ordered Sc0.6In0.2Al0.2N (I4mm); LDA (remark: doubtful: it includes the strain energy of another functional's geometry); formation energy: -1.67 eV/atom
Cu2AlGaO4 (P312); MACE-MPA-0 (machine-learned potential); formation energy: -1.83 eV/atom
TiSnS4 (C2/m); LDA; formation energy: -1.08 eV/atom
Sc4YInN6 (C2/m); PBE (remark: doubtful: it includes the strain energy of another functional's geometry); formation energy: -1.46 eV/atom